Calculated properties

1. (0 1 0)-oriented monoclinic GeSiTi₂ surface (C2/m, No. 12), 7.3 Å thick film: revPBE DOS near EF (about ±0.2 eV) 0.730 states/eV per atom
2. (1 0 0)-oriented tetragonal AlGeNa surface (P4/nmm, No. 129), 10.4 Å thick film: r2SCAN meta-GGA DOS near EF (about ±0.2 eV) 0.143 states/eV per atom
3. orthorhombic Cd₂Mg₂STe₃ (Pmm2, No. 25), neutral Te vacancy (V(Te)) (site 2 of 2), supercell size: 32 atoms: r2SCAN meta-GGA theoretical largest eigenvalue gap in the neighborhood of the Fermi level 1.847 eV, theoretical E_LUMO − E_HOMO 1.847 eV
4. monoclinic GeSi₁₀Sn (Pm, No. 6): GFN1-xTB (tight binding) compression modulus 82 GPa
5. L10 FeNi (P4/mmm, No. 123): DFT (PBEsol) DOS near EF (about ±0.2 eV) 0.621 states/eV per atom, average vF 4.495 10⁵ m/s, spin polarisation in the vicinity of the Fermi level -34.96 %, max. atomic spin moment ms 2.562 μ_B [experiment: Fe0.5Ni0.5 (alloy, Fm-3m): ordered moment = 2.6 μB (for Fe, neutron diffraction and magnetometry)]
6. (11-20)-oriented rhombohedral CSc₂Se surface (R-3m, No. 166), 7.0 Å thick film: DFT (PBE) E_surf 1.37 J/m2
7. monoclinic Bi₂Ni₃Sn₂ (C2/m, No. 12): PET-OMat-S (machine-learned potential) (remark: without LO-TO splitting) maximum zone-center phonon frequency (no LO-TO splitting) 204 cm-1
8. trigonal Br₉Cs₃PbSn₂ (P-3m1, No. 164): vdW-DF-C09 hole eff. mass (directional harmonic avg.) 0.052 m0, E_mix (ref. CsPbBr₃ and CsSnBr₃, both Pm-3m) 0.713 meV/atom